DFT results

crystal & symmetry & method & remark & ΔE_mix vs. Cm Mg2Sn2Se3Te and Cm Zn2Sn2Se3Te [meV per atom] \\
\hline
Sn2ZnMgSe3Te & No. 8 & MACE-MPA-0 (machine-learned potential) & doubtful: the cell and its end members may not have kept one structure & 2.511 \\